DFT results

With GGA-PBEsol, we obtain for Ga1 Pt2 Sb1 Zr2 (space group No. 122) (pressurized to 2 GPa) (remark: without LO-TO splitting) a highest optical phonon frequency at Γ of 241 1/cm. Calculations on Li1 S5 Se3 (space group No. 1) with LDA yield a heat of formation of -0.3 eV atom⁻¹. Calculations on Cd2 I6 Mn1 (space group No. 162) with DSH yield a maximum spin magnetic moment on a single atom of 4.671 μ_B. Calculations on K2FBr (space group R-3m) with HSE yield a calculated band gap of 5.3 eV. Calculations on SrCaO2 (space group R-3m) with r²SCAN yield an elastic stiffness c13 of 60.56 GPa, an elastic stiffness c33 of 194.1 GPa, an elastic stiffness c44 of 72.65 GPa, an isotropic Poisson ratio (VRH) of 0.230, a polycrystalline longitudinal sound velocity of 6.754 km s⁻¹ and a transverse elastic wave velocity in the polycrystal of 3.999 km s⁻¹. Calculations on Ge3 Pb1 Se2 Te2 (space group No. 8) with GGA-PBEsol yield a mean atomic volume of 26 Å3/atom. Calculations on Se5 Te3 Ti4 (space group No. 156) with BEEF-vdW yield an average DOS within approximately ±0.4 eV of the Fermi level of 0.653 states/eV per atom. Calculations on I2 O2 Pb2 Zn1 (space group No. 12) with r2SCAN+rVV10 yield a softest optical mode frequency at q = 0 (negative if unstable) of 52.16 1/cm.